The reaction O-[C3H9Si]* + AlH3(NMe3) → O-AlH2(NMe3)* + [C3H9Si]H (AlH3(NMe3) = trihydrido(trimethylamine)aluminium) at a full inhibitor layer of (dimethylamino)trimethylsilane (bound by SiMe3(NMe2) + H* → SiC3H9* + C2H7N; 2.8 per nm²) on amorphous SiO2 with 4.1 OH per nm² (1.45 nm² cell) was studied in r2SCAN+rVV10 (remark: one patch of a glass that a learned potential made; the slab has a lower form), where its Si–H distance of the forming or breaking bond in the activated complex equals 1.72 Å, its Al–O distance of the forming or breaking bond in the activated complex equals 1.98 Å, its Si–O distance of the forming or breaking bond in the activated complex equals 1.94 Å and its Al–H distance of the forming or breaking bond in the activated complex equals 1.67 Å.